Simulation summary

[phonons alone in r2SCAN, at 300 K] HoScB4 (space group Immm, No. 71): electron λ_mfp (300 K, r2SCAN) = 10.3 nm
[phonons alone in r2SCAN, at 300 K] MgNi2Sn (space group Fm-3m): electron λ_mfp (300 K, r2SCAN) = 12.8 nm
[phonons alone in r2SCAN, at 300 K] CsIr2P2 (space group I4/mmm, No. 139): electron λ_mfp (300 K, r2SCAN) = 13.8 nm
[phonons alone in r2SCAN, at 300 K] TaNbTc2 (space group Fm-3m, No. 225): electron λ_mfp (300 K, r2SCAN) = 39.0 nm
[phonons alone in r2SCAN, at 300 K] Sr2PtH4 (space group I4/mmm, No. 139): electron λ_mfp (300 K, r2SCAN) = 10.7 nm
[phonons alone in r2SCAN, at 300 K] ThAl2 (space group P6/mmm): electron λ_mfp (300 K, r2SCAN) = 32.5 nm
[phonons alone in r2SCAN, at 300 K] Sc2PbC (space group P63/mmc): electron λ_mfp (300 K, r2SCAN) = 7.9 nm
[phonons alone in r2SCAN, at 300 K] YCuAl3 (space group I4mm, No. 107): electron λ_mfp (300 K, r2SCAN) = 17.0 nm